Hf-O bond breaking by HF2⁻(aq) in HfO2 modeled as a Hf(OH)F2-OHf(OH)3 cluster, 3 additional explicit H₂O, etchant at 1 mol L⁻¹, path starting with binding of the new group at the metal center by ωB97M-V/C-PCM//B3LYP-D4 (remark: this method missed its lab check; the change with temperature is unreliable; the metal has fewer neighbors than in many solids, so may react far more easily than its film; the metal may hold too few waters; ωB97M-V's barriers on metals are below measured ones; forms with a further bridge, which can be much lower, were left out) → log10 of the Eyring rate constant per bond (s⁻¹) at 80 °C and 1 M etchant 3.9